Within r2SCAN+rVV10, the reaction GeH4(g) → GeH3* + H* (dissociative adsorption) at the two atoms of one dimer (bare Si and bare Si) on otherwise Br-terminated Si(001)-(2×1) (A = 2.36 nm² per surface cell) is found to have a zero-point correction to the activation barrier (from the adsorbed state) of -0.03 eV, a zero-point correction to the transition-state energy (relative to the separated reactants) of 0.01 eV, a zero-point correction to the adsorption energy before reaction of 0.04 eV and a zero-point correction to the reaction energy (from the separated reactants to the product) of 0.07 eV.
The etch step (*CH2)(*O)2SiF + H(g) → (*O)2SiF• + *CH3 (H• breaking the Si-C back bond, from the C side; CH2 in place of one of the site's O neighbours) on hydroxylated α-cristobalite SiO$_2$(101) with 4.9 single silanols per nm² (surface area of 1.63 nm² per cell) was studied in r2SCAN+rVV10, where its zero-point correction to the activation barrier (from the adsorbed state) equals 0.06 eV, its zero-point correction to the transition-state energy (relative to the separated reactants) equals 0.09 eV and its zero-point correction to the adsorption energy before reaction equals 0.03 eV.
The reaction SiH4(g) → SiH3* + H* (dissociative adsorption) at the two atoms of one dimer (bare Si and bare Si) on clean Si(001)-2×1 with a single Ge atom immediately beneath the site (A = 2.36 nm² per surface cell) was studied in r2SCAN+rVV10, where its zero-point correction to the activation barrier (from the adsorbed state) equals -0.02 eV, its zero-point correction to the transition-state energy (relative to the separated reactants) equals 0.02 eV, its zero-point correction to the adsorption energy before reaction equals 0.04 eV and its zero-point correction to the reaction energy (from the separated reactants to the product) equals 0.06 eV.